Simulation summary

V3Mo2Cr4 (P-3m1), +3% shear strain between [1-100] and [11-20] / EV93 / calculated band gap 0.00 eV
zinc-blende CdSe (F-43m) / HSE12s / calculated band gap 1.61 eV [expt.: band gap = 1.7 eV (sphalerite, 300 K, direct)]
SrCuSb2 (P4/nmm), on the lattice of CaCuSb2 / r2SCAN / mean distance to the nearest neighbour 2.882 Å / mean distance from the Sr site to its 12 nearest neighbours 3.318 Å
Fe7Pt (P4/mmm) / OFR2 / volume 11.9 Å³ per atom
CeAuOS (Cmme), +1.8% shear strain between [010] and [001] / HSE06 (remark: doubtful: the run may have ended in a false, metastable or unconverged electronic or spin state) / largest spin moment on one atom 0.933 μB
Nb2MoTe6 (C2/m) / r2SCAN+D3(BJ) / shortest distance from Nb to its first shell of neighbours 2.648 Å / longest distance from Nb to its first shell of neighbours 3.233 Å
silver aluminum telluride (Pmn21) / OFR2 (remark: doubtful: it includes the strain energy of another functional's geometry) / energy relative to the I-42d order 76.89 meV/atom
Cd2Pb2Se3Te (P3m1) / HSE06 / calculated smallest direct gap 1.450 eV / median energy of the optical transitions 4.732 eV
Ba3ZnSe4 (R-3c), +0.8% uniaxial strain along [0001] / PBEsol / calculated smallest direct gap 1.709 eV
Ga3AlNAs3 (P3m1) / GFN1-xTB (tight binding) / shear modulus (Hill average) 27.29 GPa / Young's modulus (Hill average) 71.97 GPa / elastic constant C11 108.1 GPa / elastic constant C12 52.01 GPa / elastic constant C13 37.75 GPa / elastic constant C33 124.2 GPa
Bi2Ge3O9 (P63/m), -3.6% biaxial strain in the (11-20) plane, other dimensions held / PET-OMAD-S+D3(BJ) (machine-learned potential) / energy relative to the unstrained cell 18.69 meV/atom / mean in-plane stress, positive in tension -6.546 GPa
Ir3Al3Si (R-3m) / HSE06 / bulk modulus 218 GPa